DFT results

[TM] rhombohedral Sb4 Te3 (space group R-3m), Nb replacing Sb (6-fold site), 1 in 28 (remark: doubtful: it includes the strain energy of another functional's geometry): ΔE_sub = 0.07 eV
[DFT-PBEsol] ScNi4As2 (space group P42/mnm), (001) surface, 9.3 Å film: surface formation energy = 1.84 J/m^2
[r2SCAN+D3(BJ)-ATM] hexagonal La2 Lu1 O6 Sc1 (space group P-6m2), F replacing O (next to 3 Lu), 1 in 24 (remark: doubtful: the cell, or its vacuum, may be too small for this result): ΔE_sub = 0.85 eV
[DFT-HSE06] cubic Ag1 Mg1 Pd1 Zr1 (space group F-43m), neutral Mg-on-Zr antisite, 32-atom cell: DOS within ~0.4 eV of E_F = 0.522 states/eV per atom
[DFT-HSE06] tetragonal La1 Ni1 Rh1 Sb1 Sn1 (space group P4/nmm), (100) surface, 4.4 Å film: DOS within ~0.2 eV of E_F = 0.491 states/eV per atom
[DFT-r2SCAN] YNi3Zn2 (space group Cmmm), neutral Ni vacancy (12-fold site), 36-atom cell: average outward breathing displacement of the defect's nearest neighbours = -0.003 Å, largest displacement of a host atom = 0.097 Å
[SevenNet-l3i5 (machine-learned potential)] hexagonal Ir1 Sr1 Zn2 (space group P63/mmc): modulus of rigidity (Hill average) = 15.75 GPa, Young's modulus (Voigt–Reuss–Hill average) = 43.93 GPa, elastic modulus C11 = 124.3 GPa, elastic modulus C12 = 98.56 GPa, elastic modulus C13 = 32.69 GPa, elastic modulus C33 = 86.79 GPa
[DFT-HSE06] monoclinic Mo1 Ti4 (space group P21/m), (100) surface, 8.9 Å film: calculated bandgap energy = 0.00 eV
[HSEsol+SOC] tetragonal Ga4 Ir1 Zn1 (space group I4/mcm), neutral Zn-on-Ga antisite, 24-atom cell: DOS within ~0.4 eV of E_F = 0.350 states/eV per atom
[HSEsol] Mg3Zr4 (space group I4/mmm): calculated bandgap energy = 0.00 eV
[rMS-RPBEl] tetragonal Hf4 Rh1 Zr1 (space group P4/mmm), (110) surface, 9.1 Å film: E_vac − E_F = 3.75 eV
[DFT-PBEsol] K3CoN6O12 (space group Fm-3), neutral N vacancy, 44-atom cell, from the pure elements: formation energy E_f = 1.45 eV
[r2SCAN+D3(BJ)-ATM] Sr2ZnO3 (space group C2/c), (001) surface, 5.9 Å film: ionisation energy = 4.50 eV
[SCAN] MgAl2Se4 (space group I-42m) (remark: doubtful: it includes the strain energy of another functional's geometry): enthalpy of formation = -1.12 eV/atom
[DFT-HSE06] monoclinic Sb3 Se2 Te2 (space group C2/m), (110) surface, 12.2 Å film (remark: doubtful: it includes the strain energy of another functional's geometry): surface formation energy = 0.12 J/m^2
[DFT-PBEsol] Ca2Pd3 (space group Cmce): incompressibility = 79 GPa
[vdW-DF-cx] tetragonal Au1 Pd5 Sr8 (space group I-4), Ag replacing Pd (site 1 of 2), 10% Ag: DOS within ~0.4 eV of E_F = 0.487 states/eV per atom
[r2SCAN-L] FeCo5Al6 (space group Cmmm): DOS within ~0.4 eV of E_F = 0.343 states/eV per atom
[HISS] tetragonal Br2 Cl4 K2 Mn1 (space group I4/mmm), (101) surface, 11.3 Å film: max. atomic spin moment m_s = 3.473 Bohr magnetons
[r2SCAN+rVV10] SrCrO4 (space group I41/a), (001) surface, 9.2 Å film: surface formation energy = 0.61 J/m^2
[GW (G0W0@r2SCAN)] rhombohedral Al2 Ga4 N5 P1 (space group R3), neutral P-on-Al antisite (site 2 of 2), 24-atom cell: calculated max. energy gap near E_F = 1.421 eV, calculated energy gap between occupied and unoccupied states = 1.421 eV
[r2SCANh+SOC] CuAu-type copper indium sulfide: calculated max. energy gap near E_F = 1.014 eV, calculated energy gap between occupied and unoccupied states = 1.014 eV; vs measured: CuInS2 (chalcopyrite, I-42d): band gap = 1.5 eV (298 K)
[DFT-PBEsol] Li2Ta3N5 (space group C2/m), (001) surface, 9.6 Å film (remark: doubtful: the cell's symmetry or starting geometry may have kept it from a lower structure): surface formation energy = 2.14 J/m^2
[v2-sregTM] Ag5 Pt2, film with its surfaces parallel to the (100) planes, about 9 Å thick ({310} on the underlying cubic axes), with Hg for the outermost Ag (remark: doubtful): DOS within ~0.2 eV of E_F = 0.425 states/eV per atom
[DFT-r2SCAN] Pt2Si (space group I4/mmm), Hf substituting for Pt, 1 in 16 (remark: doubtful): ΔE_sub = 0.96 eV
[HISS] orthorhombic ordered InSe0.5S0.5 (space group Imm2), two-dimensional structure, 1 layer: calculated bandgap energy = 2.93 eV
[DFT-PBEsol] triclinic F1 La1 O3 Se1 (space group P-1), (100) surface, 9.2 Å film: ionisation energy = 6.92 eV
[DFT-HSE06] tetragonal Ba1 Pd2 Sb1 Sn1 (space group P4/nmm), (100) surface, 7.0 Å film: calculated bandgap energy = 0.00 eV
[MS0] orthorhombic C4 P2 Sn2 Ti7 W1 (space group Aem2), far pair: DOS within ~0.4 eV of E_F = 0.408 states/eV per atom
[SOGGA] monoclinic ordered Pb4SnSe3Te0.5S1.5 (space group Pm): enthalpy of formation = -0.47 eV/atom
[DFT-HSE06] monoclinic Br2 Hg1 O2 Sr2 (space group C2/m): calculated max. energy gap near E_F = 4.570 eV, calculated energy gap between occupied and unoccupied states = 4.570 eV
[EAM (force field)] orthorhombic Co3 Cu4 Ni1 (space group Fmm2): cell volume per atom = 11.5 Å³/atom